Y2Rh4Al3Ga (Amm2) by r²SCAN → mass density 6.922 g cm⁻³, nearest-neighbor distance averaged over all atoms 2.577 Å, length of lattice vector a 5.993 Å, lattice parameter b 6.000 Å, unit-cell edge length c 9.875 Å, average bond length from Ga to its 5 closest atoms 2.473 Å
La₄O₄TeS (Cmmm) by LDA → mean atomic volume 20 Å^3/atom
palladium tetrafluoride (Fdd2), +0.8% biaxial strain in the (001) plane by HSE → calculated band gap 3.0 eV
PtYP (P6̄m2) by RPA@r2SCAN → formation energy from the elements -1.4 eV/atom
MgZn3O4 (P-43m), at 6 GPa by PET-MAD-S 1.6+D3(BJ) (machine-learned potential) → lattice thermal conductivity (κxx + κyy + κzz)/3 at room temperature 35.19 W m-1 K-1, orientation-averaged phonon thermal conductivity at room temperature for isotopically pure material 39.10 W m-1 K-1
Pb₄SSe₂Te (P4/mmm) by BLYP → mean atomic volume 33 Å^3/atom
Sn₄PbTe₅ (R3̄m) by BEEF-vdW → wavenumber of the lowest-lying optical phonon at the Brillouin zone centre (negative if imaginary) -45.70 cm⁻¹
NiPt₂Ru₃ (P4/mmm), +1.5% biaxial strain in the (100) plane by optB86b-vdW → electronic density of states near the Fermi level (within about 0.2 eV) 1.394 states/eV per atom, strain energy 9.057 meV per atom, half-trace of the in-plane stress tensor (compression negative) 7.050 GPa
ZrSr₆O₈ (Fm3̄m), +4.5% uniaxial strain along [111], other dimensions held by HSE → calculated Eg^dir 4.959 eV
BiTaK₂O₆ (Fm3̄m) by LDA → calculated band gap 0.7 eV
ZrTiGe₂Si₂ (F222) by GGA-PBEsol → longitudinal sound velocity vl (polycrystalline) 6.711 km/s, transverse wave speed cT in a polycrystalline solid 4.107 km/s, Debye temperature from elastic constants 537.6 K
ZrScY₂P₄ (P2/m) by GGA-PBEsol → ρ(300 K) 16 μΩ cm
gallium niobate (I4̄) by GGA-PBEsol → formation energy from the elements -2.3 eV/atom
PtSn₂HfS₈ (C2/m) by BEEF-vdW → electron effective mass 0.43 m₀
PdAuYLa (F4̄3m) by OFR2 → mean atomic volume 23 Å^3/atom
PbAl2ZrO6 (P-3m1) by r²SCAN → electron effective mass 1.55 m₀